First-principles data

When the recoil ejection of HfCl from the surface of amorphous HfO2 with 6.7 OH per nm², then modified (OH replaced by Cl: 3.3 per nm²) (kick along the outward normal to the group HfCl as a whole with ligands that it shared with its neighbours, which has 5 Hf-O, 1 Hf-Cl and 1 Cl-Hf bonds to the surface and whose Hf lies 3.39 Å below the highest atom, 1.19 nm² cell at 0 K) is calculated with DFT (r2SCAN) (remark: not checked against measurements; a learned potential made the glass), the unrelaxed removal energy of neutral HfCl (all atoms fixed) is 20.99 eV.